First-principles data

Formula & Symmetry & Method & Result \\
\hline
Rb$_2$KWO$_3$F$_3$ & Fmm2 & r²SCAN & conduction-band density-of-states effective mass 5.3 m_0; effective density of states in the conduction band at room temperature 3e+20 per cm³; energy of the next conduction band above the lowest one 0.55 eV; m$_h$ 6.0 m_0; valence-band density-of-states effective mass 7.4 m_0; effective density of states in the valence band at room temperature 5e+20 per cm³ \\
RbNiNpSe$_3$ & P2$_1$/m & r²SCAN+rVV10 & NN Ni–Se separation 2.38 Å; NN Np–Se separation 2.84 Å; NN Rb–Se separation 3.43 Å \\
SrNiH$_4$ & Cmcm & HSE & calculated E$_g$^dir 1.48 eV \\
AlSiP$_3$ & Pnma & r²SCAN & second-order elastic constant C$_{11}$ 205 GPa; second-order elastic constant C$_{12}$ 40.2 GPa; second-order elastic constant C$_{13}$ 53.2 GPa; second-order elastic constant C$_{22}$ 211 GPa; second-order elastic constant C$_{23}$ 40.1 GPa; second-order elastic constant C$_{33}$ 150 GPa \\